We ran r²SCAN on Rh₂Hf₂Y in I4/mmm and found that its reflectivity (450 nm) is 43 %, its reflectivity (550 nm) is 49 %, its reflectivity (633 nm) is 52 % and its reflectivity (650 nm) is 51 %.
When CdN₄H₁₂B₆O₁₀ in Fdd2 is calculated with r2SCAN+rVV10, the average partial charge on cadmium by Bader partitioning is 1.34 e, the average partial charge on boron by Bader partitioning is 2.43 e, the average partial charge on oxygen by Bader partitioning is -1.62 e, the average partial charge on nitrogen by Bader partitioning is -1.29 e and the average partial charge on hydrogen by Bader partitioning is 0.45 e.
We ran HSE on C14H14S2 in P21 and found that its theoretical band gap Eg is 4.56 eV.
We ran r2SCAN+U+rVV10 on MnAgKI₄ in I4̄ and found that its electron mass m* in the basal (ab) plane is 0.57 mₑ and its electron effective mass along the c axis is 0.87 mₑ.
We ran r²SCAN on Al₂Pd₃Sc₃ in P6₃/mcm and found that its Sc–Pd nearest-neighbor distance is 2.66 Å and its NN Al–Al separation is 2.68 Å.
When Ag₄Mg₂Ba₃ in C2/m is calculated with r²SCAN, the ε′(633 nm) is -11 and the imaginary part of the dielectric function at 633 nm is 11.
We ran r2SCAN+rVV10 on Bi₂In₆Ir in Amm2 and found that its theoretical band gap Eg is 0.00 eV.
We ran r2SCAN+U on V₂Cu₂O₇ in C2/m and found that its average partial charge on copper by Bader partitioning is 1.31 e, its average partial charge on vanadium by Bader partitioning is 2.32 e and its average partial charge on oxygen by Bader partitioning is -1.04 e.